Crystal	Space group	System	Theory	Remark	Result	measured
ScNi2Si3	I4/mmm	-	r2SCAN	-	rms displacement along one axis at 298 K (Sc) 0.075 Å; rms displacement along one axis at 298 K (Ni) 0.066 Å; rms displacement along one axis at 298 K (Si) 0.073 Å	-
211 MAX phase AlTa2C	-	for T = 600 K	r2SCAN	-	cubic forces at classical thermal displacements percent of harmonic 17; four phonon percent of heat carrying phonons scattering 11; tunnelling percent of conductivity 0.00	-
monoclinic CuBiSrOSe2	No. 11	holes	HSE06+SOC	-	Seebeck coefficient at 900 K (doping 1e+18 per cm³) 738 μV/K; Seebeck coefficient at 900 K (doping 1e+19 per cm³) 556 μV/K; Seebeck coefficient at 900 K (doping 1e+20 per cm³) 358 μV/K; Seebeck coefficient at 900 K (doping 1e+21 per cm³) 163 μV/K	-
HgCd3Te4	I-42m	-	r2SCAN+rVV10 and r2SCAN	-	elastic constant (C11) 53.3 GPa; elastic constant (C12) 37.8 GPa; elastic constant (C13) 37.8 GPa; elastic constant (C33) 53.4 GPa; elastic constant (C44) 19.4 GPa; elastic constant (C66) 19.5 GPa	-
monoclinic Ag3In2P3O12	No. 15	for T = 300 K	r2SCAN	-	lattice thermal conductivity (a) 0.91 W/(m K); lattice thermal conductivity (b) 0.75 W/(m K); lattice thermal conductivity (c) 0.86 W/(m K)	-
monoclinic CoGe	C2/m	-	r2SCAN	-	rms displacement along one axis at 0 K (Co) 0.039 Å; rms displacement along one axis at 0 K (Ge) 0.040 Å	-
tetragonal CdCuAgSiS4	No. 82	-	r2SCAN	-	powder d 7.55 pm/V; largest d with pump and harmonic polarised alike 10.3 pm/V; Miller ratio 0.046 pm/V	-
rhombohedral TiZrPb2O6	No. 160	-	r2SCAN	-	highest mode slope 7.6 cm-1/GPa; highest mode Gruneisen parameter 1.23; least Gruneisen parameter of modes from 50 cm-1 -5.1; bulk modulus 129 GPa	PbZr0.5Ti0.5O3 (alloy): bulk modulus = 76 GPa (ceramic, sample possibly porous)
tetragonal PbBaNa2O4	No. 121	-	r2SCAN	without LO-TO splitting	highest zone-center phonon frequency 554 cm-1	-
Cu2CdGeTe2Se2	Fmm2	-	r2SCAN+rVV10	-	volume 25.4 Å³/atom	-
Ca2GaGeP	P21/m	-	r2SCAN+SOC	The undoped crystal's own electrons and holes change the coefficient by 10 μV/K or more up to 10¹⁹ per cm³ at 300 K, up to 10¹⁹ at 600 K and up to 10²⁰ at 900 K, and the second set's often at heavier doping and lower temperature too. Those values hang on the gap, and on giving electrons and holes the same relaxation time. r2SCAN usually makes a gap too narrow. HSE06 gives these bands a gap of 0.34 eV	undoped Seebeck coefficient (best conducting, 300 K) 102 μV/K; undoped Seebeck coefficient (best conducting, 600 K) 73 μV/K; undoped Seebeck coefficient (best conducting, 900 K) 63 μV/K; undoped Seebeck coefficient (second, 300 K) -186 μV/K; undoped Seebeck coefficient (second, 600 K) -141 μV/K; undoped Seebeck coefficient (second, 900 K) -114 μV/K	-
orthorhombic Ni2MgP	No. 62	-	r2SCAN	-	highest phonon frequency 419 cm-1; mean phonon frequency 234 cm-1; Debye temperature of the mean phonon frequency 449 K; widest phonon gap 42 cm-1; zero point energy 43.5 meV/atom; isochoric specific heat at 298 K 0.513 J/(g K)	-